DFT results

Within r²SCAN+rVV10 with PBEsol's Born charges and ε∞, RP Ca4Zr3O10 (stress-free, space group P21/c, the ideal Ruddlesden-Popper cell's axes a ≤ b, single domain at 0 K and fixed strain) (remark: the Ruddlesden-Popper cell can't hold tilts that may lower it) is found to have a static permittivity along a of 26.2, a static permittivity along b of 26.2 and a static permittivity along c of 22.9.
PbHfO3 perovskite (fully relaxed, space group R3c, pseudocubic a ≤ b ≤ c, single-domain response at constant strain, 0 K) was studied in r²SCAN+rVV10 with PBEsol's Born charges and ε∞ (remark: not checked against measurements; the cell is polar, so this may be a frozen ferroelectric's response), where its static permittivity along a equals 83.9, its static permittivity along b equals 83.9 and its static permittivity along c equals 84.9.
CaGeO3 perovskite (single-domain Pnma phase at 0 K, lattice fixed at its stress-free parameters, a ≤ b ≤ c in pseudocubic notation) was studied in DFT (PBEsol), where its static permittivity along a equals 20.0, its static permittivity along b equals 19.3 and its static permittivity along c equals 19.3.
GdAlO3 perovskite (single-domain Pnma phase at 0 K, lattice fixed at its stress-free parameters, a ≤ b ≤ c in pseudocubic notation) was studied in DFT (PBEsol), where its static permittivity along a equals 16.8, its static permittivity along b equals 17.8 and its static permittivity along c equals 17.8.
Within r²SCAN+rVV10 with its own Born charges and ε∞, SrTiO3 in the perovskite structure with 1 La and 1 Al substituting for Sr and Ti, respectively, per 4 f.u. (lowest arrangement found, (111) film at -2% biaxial strain, space group P1, pseudocubic axes a ≤ b ≤ c, single domain at 0 K and fixed strain) (remark: this method missed its lab check; for one orientation of the dopants; the cell is polar, so this may be a frozen ferroelectric's response; omits the quantum motion that keeps real SrTiO3 non-polar) is found to have a static permittivity along a of 56.7, a static permittivity along b of 86.6 and a static permittivity along c of 43.4.
Within r²SCAN+rVV10 with its own Born charges and ε∞, rock-salt CaO (stress-free, space group Fm-3m, pseudocubic axes a ≤ b ≤ c, single domain at 0 K and fixed strain) is found to have a static permittivity along a of 13.4, a static permittivity along b of 13.4 and a static permittivity along c of 13.4.
Within r²SCAN+rVV10 with its own Born charges and ε∞, rutile TiO2 ((101) film strained 25% of the way to the lattice of SnO2, space group P1, the ideal rutile cell's axes, single domain at 0 K and fixed strain) (remark: this method missed its lab check; its symmetry isn't settled; undoped rutile TiO2 comes out much too soft) is found to have a static permittivity along a of 249, a static permittivity along b of 237 and a static permittivity along c of 488.
RP Ba4Sn3O10 (stress-free, space group I4/mmm, the ideal Ruddlesden-Popper cell's axes a ≤ b, single domain at 0 K and fixed strain) was studied in DFT (PBEsol), where its static permittivity along a equals 22.2, its static permittivity along b equals 22.2 and its static permittivity along c equals 17.0.
Within DFT (PBEsol), RP Ca4Ti3O10 (stress-free, space group P21/c, the ideal Ruddlesden-Popper cell's axes a ≤ b, single domain at 0 K and fixed strain) (remark: the same calculation in r2SCAN+rVV10 missed its lab check; the Ruddlesden-Popper cell can't hold tilts that may lower it) is found to have a static permittivity along a of 223, a static permittivity along b of 223 and a static permittivity along c of 34.7.
a perovskite (SrTiO3)_4 cell with Ti occupying 1 of the Sr positions and 1 more left vacant (0 K clamped monodomain response, lowest-energy atomic arrangement found, zero-stress geometry in P1, axes apc ≤ bpc ≤ cpc) was studied in r²SCAN+rVV10 with its own Born charges and ε∞ (remark: this method missed its lab check; omits the quantum motion that keeps real SrTiO3 non-polar), where its static permittivity along a equals 25.0, its static permittivity along b equals 30.4 and its static permittivity along c equals 15.3.
rutile TiO2 with 2 Ga_Ti and 1 V_O per 8-f.u. cell (most stable structure found, P1 symmetry, monodomain (110) film epitaxially constrained to MoO2, axes referred to ideal rutile with a ≤ b, evaluated at fixed strain and 0 K) was studied in r²SCAN+rVV10 with its own Born charges and ε∞ (remark: this method missed its lab check; for one orientation of the dopants; the cell is polar, so this may be a frozen ferroelectric's response; undoped rutile TiO2 comes out much too soft), where its static permittivity along a equals 39.7, its static permittivity along b equals 41.3 and its static permittivity along c equals 31.7.
Within r²SCAN+rVV10 with its own Born charges and ε∞, SrSnO3 perovskite (epitaxial (110) film, in-plane biaxial strain of 0%, orthorhombic Pnma, pseudocubic a ≤ b, monodomain, 0 K, strain held fixed) (remark: not checked against measurements; functionals give different space groups) is found to have a static permittivity along a of 16.7, a static permittivity along b of 15.7 and a static permittivity along c of 15.0.